[r²SCAN] CaZrSiF2 (space group P3m1), (11-20) face: specific surface energy = 0.74 J/m2
[r2SCAN+rVV10] chalcopyrite-type ZnSiP2: magnetization M = 0.00 μB/atom
[r²SCAN] GeSiN2 (space group Pna21): incompressibility = 152 GPa
[r²SCAN] MgCu (space group Pm-3m): incompressibility = 77 GPa
[r²SCAN] Hf3TiRu4 (space group Im-3m): G-modulus = 110 GPa, Young's modulus = 282 GPa
[r2SCAN+rVV10 with the gap of HSE06, with independent particles] PbSnO3 (space group R-3): imaginary refractive index k of the film at 193 nm = 1.18, thin-film refractive index (n) at λ = 193 nm = 2.03
[r²SCAN] CuAu2TaTe4 (space group P-42c): volume = 29.4 Å3/atom
[r2SCAN+rVV10] NOF3 (space group Pnma), (111) face (remark: perhaps lowered by a distortion): specific surface energy = 0.04 J/m2
[HSE06] BeAl2SiN4 (space group I-4): calculated lowest direct bandgap = 4.68 eV, ρ_calc = 3.28 g/cm^3, E_hull (compound itself excluded from the hull) = 41 meV/atom
[Meep, on r2SCAN with the gap of HSE06] GaZrNbO6 (space group I-4), gap: HSE06, wavelength: 193, period: 100, width: 30, height: 150: extinction ratio of the wire-grid polariser at a wavelength of 193 nm = 39.1 dB, wire-grid polarizer transmittance at 193 nm = 25 %
[r²SCAN] In3GeO6 (space group Cmc21): ΔH_f = -1.67 eV atom⁻¹
[r²SCAN] Zr4Nb4Ni (space group C2/m): volume = 19.4 Å3/atom
[r²SCAN] ScBO3 (space group P21/c): ρ_calc = 3.63 g/cm^3, E_hull (compound itself excluded from the hull) = 23 meV/atom, atomization energy per atom = 7.00 eV atom⁻¹ [measured: ScBO3 (calcite, R-3c): density 3.47 g/cm³ (X-ray)]
[r2SCAN+DMFT at 600 K with no U on the anions and a fixed double counting, paramagnetic, at long wavelengths] Ni2CrVO6 (space group R3), double counting: fixed, bands: r2scan, kelvin: 600, wavelength: 633: long-wavelength refractive index from DMFT = 3.32
[r2SCAN+rVV10] Cs3BiTe3 (space group Pnma): magnetization M = 0.00 μB/atom
[r²SCAN] DyNiSb2 (space group P4/nmm), (101) face, spin polarisation off: specific surface energy = 0.81 J/m2